Computed values

When a suspended (001)-oriented film, 1.18 nm in thickness, of NbAs in I4<sub>1</sub>md, No. 109 (thickness: 8 atomic layers, termination: asymmetric (Nb on top), top-side adsorbate: ordered H at 8.3 atoms/nm², temperature: 300 K, transport axis: in-plane <100> with the higher conductance) is calculated with RPBE on rescaled r²SCAN geometries (remark: not checked against measurements; functionals differ widely on its moments), the ballistic conductance per width is 7.25 G₀/nm, the ballistic conductance per cross-sectional area is 0.473 ×10¹⁵ S/m², the ratio to the bulk's ballistic conductance per area is 8.84, the ratio to the bulk's conductivity (at the same constant relaxation time) is 6.08 and the ratio to the clean film's ballistic conductance (along the same crystal direction) is 1.52.

We ran r2SCAN on Ru on Al's site in InAl7N8 in Cm (an ordered alloy, on the 4b site with 4 N neighbours at a mean 1.90 Å) (remark: this charge state isn't settled) and found that its distance from the Ru atom to its nearest neighbour, N (charge -1) is 2.10 Å and its displacement of the Ru atom from the lattice site (charge -1) is 0.18 Å.

We ran HSE06 on Ti<sub>i</sub> diffusion in wurtzite GaN (path: the lowest for long-range travel within one plane, charge +3) (remark: the supercell may bias an open shell's anisotropy; not checked against measurements) and found that its lowest principal value of the saddle's elastic dipole less the ground state's orientation average (positive if it expands the crystal) is -4.7 eV, its middle principal value of the saddle's elastic dipole less the ground state's orientation average (positive if it expands the crystal) is 6.4 eV and its highest principal value of the saddle's elastic dipole less the ground state's orientation average (positive if it expands the crystal) is 12.7 eV.

When an O atom (bonded to 3 In; 2.98 Å from the defect) at an O vacancy holding one H (charge +1; as H on metal; the missing O was bonded to 1 In, 1 Ga and 1 Zn; nearest metals Ga at 1.7 Å, Zn at 2.1 Å, In at 2.1 Å, In at 3.6 Å and In at 3.8 Å) in In-Ga-Zn oxide (amorphous, 2:1:1 metal atomic ratio) is calculated with LAK on r²SCAN geometries (remark: such values missed their lab check; a learned potential made the glass), the quadrupole coupling C_Q of ¹⁷O is 4.78 MHz.